DFT results

1. BiI2Br (C2/m): r2SCAN+rVV10 electron effective mass 0.60 m_0